{"compound": "Al4AsSb3", "space_group": "P3m1, trigonal", "method": "BEEF-vdW", "softest optical mode frequency at q = 0 (negative if unstable) [cm^-1]": 43.21}
{"compound": "Ge3Te4", "space_group": "R-3m, rhombohedral", "system": "on the lattice of Sn3Te4", "method": "rVV10", "softest optical mode frequency at q = 0 (negative if unstable) [cm^-1]": -49.04}
{"compound": "Sn5S4Se", "space_group": "R-3m, rhombohedral", "system": "on the lattice of Pb5S4Se", "method": "PET-OMAD-S (machine-learned potential)", "softest optical mode frequency at q = 0 (negative if unstable) [cm^-1]": -76.84}
{"compound": "ZnRuTi2", "space_group": "P4/mmm, tetragonal", "system": "+1% uniaxial strain along [001]", "method": "PET-OMAD-S (machine-learned potential)", "softest optical mode frequency at q = 0 (negative if unstable) [cm^-1]": 138.0}